First-principles data

Crystal & Space group & Case & Theory & Remark & Result & measured \\
\hline
Li$_{2}$MnCoAs$_{2}$ & P-4m2, #115 & +2.4% biaxial strain in the (001) plane & GGA-PBE & doubtful & atomic volume 15.7 Å³ per atom & - \\
Co$_{2}$PBi & P-6m2, #187 & on the lattice of Co2PSb & GGA-PBEsol & - & average nearest-neighbor distance ⟨d$_{NN}$⟩ 2.318 Å; mean Bi-site bond distance (CN = 6) 2.502 Å & - \\
La2YAl3O9 & Cmmm & - & MACE-MPA-0 (machine-learned potential) & without LO-TO splitting & maximum zone-center phonon frequency (no LO-TO splitting) 733 cm^-1 & - \\
Na3As-type Na$_{3}$Sb & - & +1.5% biaxial strain in the (0001) plane, other dimensions held & r²SCAN & - & calculated VBM–CBM gap 0.93 eV & Na3Sb (hexagonal, Na3As type, P63/mmc): band gap = 1.1 eV (n-type) \\
TaWS$_{4}$ & - & 2D sheet, +1.5% uniaxial strain in its plane, at right angles to a shortest lattice vector & r²SCAN & - & wavenumber of the lowest-lying optical phonon at the Brillouin zone centre (negative if imaginary) 114.7 cm^-1 & - \\
P2O5 & Fdd2 & - & PBE+D3 & - & ΔE$_{f}$ -1.81 eV/atom & formation enthalpy = -3096 kJ/mol for P4O10 (orthorhombic, 298 K) \\
Ge$_{5}$HfN$_{8}$ & Pm, #6 & - & rev-vdW-DF2 & doubtful: it includes the strain energy of another functional's geometry & ΔE$_{f}$ -0.29 eV/atom & - \\
BaCoMnF$_{7}$ & C2, #5 & - & PBE+U & - & largest atomic spin magnetic moment 3.840 μB & - \\